Formula; Symmetry; Case; Method; Volume [Å³/atom]
rhombohedral ordered HgSe0.8Te0.2; R3m; -; r²SCAN-L; 31.6
PbSi7C8; P-4m2; -; PET-OMAD-S+D3(BJ) (machine-learned potential); 10.9
rhombohedral ordered Ba0.5Ca0.5F; R-3m; uniaxially strained by +1.6% along [11-20]; GGA-PBEsol; 25.7
tetragonal ordered ZnGe0.5Si0.5As2; I-4; -; MACE-MPA-0 (machine-learned potential); 22.9
orthorhombic RuPtO4; Cmmm; -; SevenNet-0 (machine-learned potential); 11.1
orthorhombic Si2CGe; Fmm2; uniaxially strained by -1.6% along [001]; HSE06 hybrid DFT; 16.2
MgZn3S2Te2; C2; -; MACE-MPA-0 (machine-learned potential); 25.4
hexagonal TaNiSi; P-62m; -; GGA-PBEsol; 13.2